DFT results

| Formula | Space group | System | Theory | Remark | Result |
|---|---|---|---|---|---|
| gaseous HfH(vinyl)3 | - | name: hydridotrivinylhafnium | binary-encounter-Bethe (BEB) theory on Hartree-Fock orbitals with an ωB97M-V threshold | not checked against measurements; Hartree-Fock's electronic state may differ from DFT's | total electron ionization cross section at 70 eV 19.3 Å²; total electron ionization cross section at 100 eV 18.6 Å²; total electron ionization cross section at 200 eV 14.5 Å²; total electron ionization cross section at 500 eV 8.43 Å²; total electron ionization cross section at 1000 eV 5.09 Å² |
| hydrogenated amorphous silicon, with 10% H (modelled as H12Si108) | - | one CO molecule, at one cell's bottleneck, in a ring of 16 Si atoms, centred 1.37 Å from the nearest atom of the undisturbed glass, closest contact C to H 1.89 Å | PBE0-D3(BJ) on r2SCAN+rVV10 geometries | not checked against measurements; a learned potential made the glass; for the intact gas, which may also react with the glass | activation energy of permeability (peak of the lowest-barrier path across the glass, gas-phase reference) 1.38 eV; ETS − E_min for diffusion (TS: highest point of the easiest path through the glass, min: lowest-energy site) 1.40 eV |
| gaseous CH2CHCHO | - | - | PBE0-D3(BJ) | - | shortest C-H interatomic distance 1.080 Å; largest C-H bond distance 1.11 Å; shortest C-C interatomic distance 1.330 Å; longest C-C bond length 1.47 Å; C-O bond length 1.20 Å |
| one Al atom on free-standing pristine monolayer 1H-MoTe2 | - | at the transition state for passing through | r2SCAN+rVV10 | - | atom-to-midplane distance of the sheet 2.23 Å; Bader charge of Al 1.66 e; Hirshfeld moment on Al 0.30 Bohr magnetons; net spin magnetization 1 Bohr magnetons; shortest aluminum–tellurium distance 2.46 Å; shortest aluminum–molybdenum distance 2.55 Å |
| wurtzite GaN | P63mc | interstitial O, charge +1, 1 unpaired electron | r²SCAN | - | on-site spring constant k_min of oxygen in the most compliant direction 2.8 eV/Å²; O self-force constant in the principal direction of intermediate stiffness 17.0 eV/Å²; on-site spring constant k_max of oxygen in the direction of greatest stiffness 41.8 eV/Å² |
| AlSb | F-43m | Ga on Al's site, neutral, 1e20 defects/cm³ | HSE06 (partly with r2SCAN force constants) + T-matrix and Boltzmann transport | the same calculation in r2SCAN missed its lab check | mean phonon-defect scattering rate τ⁻¹ at 0.5 THz from the mass perturbation VM alone 0.0080 ns⁻¹; mean phonon-defect scattering rate τ⁻¹ at 1 THz from the mass perturbation VM alone 0.18 ns⁻¹; mean phonon-defect scattering rate τ⁻¹ at 1.5 THz from the mass perturbation VM alone 2.4 ns⁻¹; mean phonon-defect scattering rate τ⁻¹ at 2 THz from the mass perturbation VM alone 11 ns⁻¹; mean phonon-defect scattering rate τ⁻¹ at 3 THz from the mass perturbation VM alone 6.6 ns⁻¹ |
| solution-phase reaction HCl + GeH₂(SiH₃)₂ → GeH₂Cl(SiH₃) + SiH₄ (solvent: water) | - | solutes in molecular (undissociated) form, 1 M in pure water, implicit solvation only | LC-ωPBE-D3(BJ)/SMD//B3LYP-D4 | checked against only a few measurements | Gibbs free energy of reaction at 25 °C -46.6 kJ mol⁻¹ |
| Si(100)-(2×1), with one OH and one H on each dimer, and every OH on the same side of the row versus amorphous HfO2 with 6.7 OH per nm² | - | initial uptake of MoO2Cl2 with no inhibitor, p_precursor = 10 Pa | transition-state theory on optB88-vdW//r2SCAN+rVV10 (no better than guessing on published processes) | r2SCAN+rVV10 missed its lab check on sticking probabilities; first steps on ideal surfaces, not a film's selectivity; one patch of a glass that a learned potential made; this approach missed its lab check on selectivity | log10 of the uptake rate on hydroxylated Si over that on HfO2 (250 °C) -2.5; log10 of the uptake rate on hydroxylated Si over that on HfO2 (400 °C) -3.0; log10 of the uptake rate on hydroxylated Si over that on HfO2 (550 °C) -3.3 |
| amorphous Al2O3 with 7.2 OH per nm² | - | reaction O-H* + MoCl5 → O-MoCl4* + HCl at a full inhibitor layer of butanoic acid (bound by nPrCOOH + OH* → C4H7O2* + H2O; 4.5 per nm²), 1.11 nm² cell, gas at 10 Pa | transition-state theory on HSE06-D3(BJ)//r2SCAN+rVV10 | not checked against measurements; from a constrained structure, not a true saddle; one patch of a glass that a learned potential made; the final products' energy is unknown; the slab has a lower form; with estimated vibrations | log10 of the net rate per site in s⁻¹ at 250 °C, for this reaction in the absence of competing ones -32.6; log10 of the net rate per site in s⁻¹ at 400 °C, for this reaction in the absence of competing ones -25.9; log10 of the net rate per site in s⁻¹ at 550 °C, for this reaction in the absence of competing ones -21.6 |
| Hf₀.₅Zr₀.₅O₂ in the tetragonal P42/nmc structure with Sc replacing 12.5% of the cations, charge-balanced by vacancies on 3.12% of the O sites | - | Hf₁₄Zr₁₄Sc₄O₆₂ SQS supercell, one configuration, matched to the polar phase's (111) plane at +2% biaxial strain, own lowest-energy orientation | DFT-LDA | the same calculation in r2SCAN+rVV10 missed its lab check; the tetragonal cell is distorted, and is tetragonal only on average | direction-averaged clamped-strain static permittivity 29.0; out-of-plane static permittivity at fixed strain, fourfold axis about 55° from the film normal 25.2; minimum principal value of the static relative permittivity tensor at fixed strain 22.0; intermediate principal static κ at fixed strain 29.6; largest principal low-frequency dielectric constant, clamped (fixed strain) 35.2 |
| acid dissociation C₆H₈NO₆⁻ ⇌ C₆H₇NO₆²⁻ + H⁺ in aqueous solution | - | ligand, in any protonation state: nitrilotriacetate | ωB97M-V/SMD//B3LYP-D4 with 12 explicit outer waters plus a DLPNO-CCSD(T) correction found without them | the method's mean absolute error on like measurements is 1.0 log units | pKa (25 °C) 4.1 |
| adsorbate-free Ru(0001) | - | C atom (in C2H6N; bonded to 3 H and N; one of 4 alike) of the adsorbed product of the step Ti(NMe2)3* → Ti(NMe2)2* + NMe2* (earlier: Ti(NMe2)4 dissociates at its bond to NMe2), surface concentration Γ = 0.99 nm⁻² | PBEsol ΔSCF on r2SCAN+rVV10 geometries | not checked against measurements; the product may have lower forms | XPS chemical shift of C 1s relative to carbon bonded to 3 H and N in gaseous tetrakis(dimethylamido)titanium, corrected by adding the adsorbate-free substrate's work function -0.38 eV |